Computed values

| Compound | Space group | System | Functional | Remark | Result |
|---|---|---|---|---|---|
| trigonal titanium molybdenum telluride TiMoTe4 | P-3m1 | Bi_Te center (site 1 of 4), substitution level 1/24 | hybrid DFT (HSE06) | doubtful: it includes the strain energy of another functional's geometry | substitution energy 1.7 eV |
| tetragonal palladium nickel selenide PdNi5Se8 | I-4m2 | Pd_Ni^{0} center (6-fold site), 28-site supercell | DFT (r2SCAN) | - | average displacement of first-nearest-neighbor atoms away from the defect site 0.096 Å; largest atomic shift in the host crystal 0.113 Å |